Formula; Space group; Case; measured; Method; Remark; Result
Zn3Cd2MgTe6; Pm; -; -; HSE; -; "calculated maximum gap around the Fermi energy 1.871 eV; calculated HOMO-LUMO energy gap ΔEHL 1.871 eV"
Zr3GeO8; I-42m; substitutional Pb on the Ge site (Pb_Ge), 1 in 4; -; r²SCAN; -; "calculated maximum gap around the Fermi energy 3.336 eV; calculated HOMO-LUMO energy gap ΔEHL 3.336 eV"
CrMoAs2; Pmc21; (110) surface, 11.6 Å film; -; GGA-PBEsol; -; magnetic moment 0.16 μB/atom
AlCu5P; P4/mmm; substitutional Te on the P site (Te_P), 1 in 4; -; HSE12s; -; average DOS within approximately ±0.4 eV of the Fermi level 0.218 states/eV per atom
Cu2GeS3; Imm2; substitutional Na on the Cu site (Na_Cu), 10% Na; -; r2SCAN+D3(BJ); -; average DOS within approximately ±0.4 eV of the Fermi level 0.102 states/eV per atom
CaRu2BSn2; P4/mmm; -; -; r²SCAN; -; "a 4.240 Å; unit cell dimension c 6.140 Å; D_calc 7.377 g cm⁻³; average nearest-neighbor distance 2.467 Å; average distance d_avg from Sn to the 5 nearest atoms 2.717 Å"
Al4Co2Ru3Nb; P4mm; -; -; r2SCAN+rVV10; -; average DOS within approximately ±0.4 eV of the Fermi level 0.553 states/eV per atom
Sc2AsSb; P6_3/mmc; substitutional Te on the Sb site (Te_Sb), 1 in 8; -; HSE; doubtful; average DOS within approximately ±0.4 eV of the Fermi level 0.214 states/eV per atom
SnCu2Sr; R-3m; (11-20) surface plane, 4.4 Å film; -; GGA-PBEsol; -; average DOS within approximately ±0.2 eV of the Fermi level 0.270 states/eV per atom
Ir3Mn; Pm-3m; (111) surface plane, 8.7 Å film; -; vdW-DF-cx; doubtful: it includes the strain energy of another functional's geometry; surface energy γ 3.26 J m-2
Ca4Ag16Bi3Sb; P-43m; -; -; OFR2; -; alloy formation enthalpy from the F-43m parent compounds CaAg4Bi and CaAg4Sb -0.878 meV/atom
Cu2Rb3CsAs2; Pm; neutral Rb vacancy (V_Rb) (next to 4 As, 2 Cs, 4 Cu and 5 Rb), 32-atom cell; -; r2SCAN+D4; -; "total magnetization of the cell 1 Bohr magnetons; largest atomic spin magnetic moment 0.052 Bohr magnetons"
Mg2GeSe4; I-42m; -; Mg2GeSe4 (orthorhombic, Pnma): band gap = 2.02 eV (single crystal); HSE; -; calculated min. direct gap 3.253 eV
KMnSbCl6; P312; -; -; HLE16; -; largest atomic spin magnetic moment 4.663 Bohr magnetons
Ag2ClF2; Fddd; (001) surface, 9.5 Å film; -; optB88-vdW; -; average DOS within approximately ±0.2 eV of the Fermi level 0.652 states/eV per atom
WZnO4; P2_1/c; (010) surface plane, 7.0 Å film; -; r²SCAN; -; CBM depth below vacuum 5.16 eV